Calculated properties

[PBEsol+SOC] Ca2PdPt2 (Immm): ħΩ_p = 3.3 eV, root mean square electron velocity on the Fermi surface = 0.50 ×10⁶ m/s, total DOS at the Fermi level (both spins) = 0.35 per eV per atom, λe-ph = 0.20, electron–phonon transport coupling constant λtr = 0.18, phonon energy ħω where cumulative λtr(ω) reaches λtr/2 = 11 meV
[r2SCAN+SOC] Au₃SbS₃ (R3c), p-type transport: Seebeck coefficient S at T = 900 K and doping concentration 1e+18 cm⁻³ = 693 μV K⁻¹, Seebeck coefficient S at T = 900 K and doping concentration 1e+19 cm⁻³ = 499 μV K⁻¹, Seebeck coefficient S at T = 900 K and doping concentration 1e+20 cm⁻³ = 308 μV K⁻¹, Seebeck coefficient S at T = 900 K and doping concentration 1e+21 cm⁻³ = 150 μV K⁻¹
[r²SCAN] TiMnCoSi (F-43m), at 600 K: median free path ℓ of the phonons that carry heat = 18 nm, thermal-conductivity-weighted median phonon group velocity = 3.3 km s⁻¹, median lifetime of the phonons responsible for heat conduction = 6.6 ps
[r2SCAN+rVV10] GeSiAsP (P3m1), at 300 K: lattice thermal conductivity = 43 W/(m·K), κL (isotopically pure) = 46 W/(m·K), phonon thermal conductivity for a grain size of 100 nm = 16 W/(m·K), lattice contribution to the thermal diffusivity = 27 mm²/s, heat capacity at constant volume (Cv) = 1.61 MJ/(m³ K), heat-capacity-weighted phonon–phonon linewidth in per cent of frequency = 0.38